hybrid DFT (HSE06) run on monoclinic P6SiSn2Zn3 [C2], at the lattice parameters of Zn3SiGe2P6 finished: theoretical minimum direct band gap = 1.745 eV
PET-MAD-S 1.6 (machine-learned potential) run on Ba2LaTaO6 [C2/m], at 5 GPa finished: lowest zone-center optical phonon frequency (negative if imaginary) = 56.19 cm^-1
PET-OMat-S (machine-learned potential) run on tetragonal CSi3 [P-4m2], biaxial ε_∥ = +0.8%, (001) plane finished: energy difference ΔE with respect to the unstrained lattice = 1.044 meV atom⁻¹, average in-plane normal stress (+ tensile, − compressive) = 1.327 GPa
HISS+SOC run on tetragonal Ca4GeTe5 [I4] (remark: doubtful) finished: average electron effective mass = 0.30 mₑ
hybrid DFT (HSE06) run on orthorhombic MgMn3STe3 [Amm2] (remark: not the ground state) finished: theoretical energy gap = 1.67 eV
hybrid DFT (HSE06) run on tetragonal Bi2KMg2Na [P4mm] (remark: without LO-TO splitting) finished: ω_max(Γ) = 258 cm^-1
CHGNet 0.3.0 (machine-learned potential) run on orthorhombic IrNiPt2Ta2Zn2 [C222], biaxial ε_∥ = -1.6%, (001) plane (remark: without LO-TO splitting) finished: ω_max(Γ) = 154 cm^-1
DFT-PBEsol run on orthorhombic AgAl3Ti2 [Cmmm], biaxial ε_∥ = -1.5%, (010) plane finished: electronic DOS in a window of about ±0.2 eV centered on the Fermi energy = 0.484 states/eV per atom, energy difference ΔE with respect to the unstrained lattice = 4.847 meV atom⁻¹, average in-plane normal stress (+ tensile, − compressive) = -3.405 GPa
PET-OMAD-S+D3(BJ) (machine-learned potential) run on trigonal Cl6Mo [P-31m], at 0.5 GPa finished: lowest zone-center optical phonon frequency (negative if imaginary) = 86.26 cm^-1
SevenNet-0+D3(BJ) (machine-learned potential) run on Al4PAs2Sb [I-4] finished: bulk modulus B = 76 GPa
DFT (LDA) run on monoclinic ClHg3I2P [Pm] finished: volume per atom = 28.5 Å3/atom
DFT-PBEsol run on rhombohedral NiPt [R-3m], at the lattice parameters of CuNi (remark: without LO-TO splitting) finished: ω_max(Γ) = 372 cm^-1
vdW-DF2 run on trigonal Se2SnTe2Zr [P3m1], at the lattice parameters of ZrTiSe2Te2 finished: theoretical energy gap = 0.00 eV
DFT-PBEsol run on rhombohedral BeHgS4Zn2 [R3m], uniaxial strain ∥ [1-100]: -1.5% (remark: without LO-TO splitting) finished: ω_max(Γ) = 592 cm^-1
hybrid DFT (HSE06) run on Te [R-3], at 0.5 GPa finished: theoretical minimum direct band gap = 1.328 eV; vs lab value: Te (hexagonal, P3121) at ambient pressure: band gap = 0.33 eV
r²SCAN+D3(BJ) run on orthorhombic AlBa2InO5 [Fmm2] finished: mean clamped-ion dielectric constant = 3.931, direction-averaged n(0) = 1.983
hybrid DFT (HSE06) run on monoclinic ScSrTe4Y [P2/m], +2.4% (001) biaxial strain, out-of-plane dimension fixed finished: theoretical energy gap = 1.42 eV
DFT (LDA) run on monoclinic AlC3Ge3N [Pm] finished: bulk modulus B = 195 GPa
AM05 run on orthorhombic CMoN3Ti3 [Pmm2] finished: electronic DOS in a window of about ±0.2 eV centered on the Fermi energy = 0.435 states/eV per atom
DFT (r2SCAN) run on hexagonal Ag2AuPt [P-6m2] finished: electronic DOS in a window of about ±0.2 eV centered on the Fermi energy = 0.322 states/eV per atom, average band velocity magnitude at E_F = 10.09 10⁵ m/s, ħω_p (directional average) = 7.430 eV, basal-plane Drude plasma energy ħω_p = 7.963 eV, ⟨ρλ⟩ (orientational average) = 9.378 10⁻¹⁶ Ω m², in-plane ρλ product = 7.936 10⁻¹⁶ Ω m²
DFT (r2SCAN) run on tetragonal Bi3In8P5 [I-4m2] (remark: metallic, and in good metals electrons carry most of the heat; the lattice part leaves out scattering by electrons, so may be too high) finished: in-plane (⊥ c) lattice thermal conductivity at room temperature = 5.207 W/m-K, lattice thermal conductivity κ_L along c at room temperature = 4.793 W/m-K
MN12-SX run on tetragonal AuPt2Zn [P4/mmm] finished: theoretical energy gap = 0.00 eV
DFT-PBEsol run on tetragonal TeYZr [P4/nmm], at the lattice parameters of ScZrTe finished: room-temperature resistivity = 21.7 μΩ·cm
rVV10 run on ZnGe3O4 [Pmm2] finished: lowest zone-center optical phonon frequency (negative if imaginary) = -147.7 cm^-1
DFT-PBEsol run on orthorhombic Ca2MgNi2 [Immm] (remark: without LO-TO splitting) finished: ω_max(Γ) = 260 cm^-1
hybrid DFT (HSE06) run on monoclinic Cl2FLu [C2/c] finished: heat of formation = -2.99 eV atom⁻¹
DFT (r2SCAN) run on LaSi2NbO8 [I-4m2] finished: heat of formation = -3.02 eV atom⁻¹
DFT-PBEsol run on monoclinic Ag2Sb [C2/c] finished: mass density = 9.495 g/cc, ⟨d_NN⟩ = 2.922 Å, unit-cell edge length a = 9.214 Å, lattice constant b = 4.982 Å, cell parameter along the c axis = 6.878 Å, conventional unit cell angle β = 131.6 degrees
DFT (LDA) run on monoclinic La2O2S3Sr2 [C2/m] finished: theoretical minimum direct band gap = 2.182 eV
DFT (r2SCAN) run on Hg4ZnS2Te3 [R3m], on the lattice of Cd4ZnS2Te3 (remark: without LO-TO splitting) finished: ω_max(Γ) = 270 cm^-1
DFT (r2SCAN) run on trigonal Al2Fe7 [P-3m1], biaxial ε_∥ = +1.2%, (0001) plane finished: electronic DOS in a window of about ±0.2 eV centered on the Fermi energy = 0.494 states/eV per atom, spin polarisation of the electronic states near the Fermi level = -39.86 %, largest on-site spin moment = 2.696 μB, energy difference ΔE with respect to the unstrained lattice = 3.981 meV atom⁻¹, average in-plane normal stress (+ tensile, − compressive) = 4.364 GPa
vdW-DF2 run on tetragonal PtTaTiW [P4mm] finished: heat of formation = -0.43 eV atom⁻¹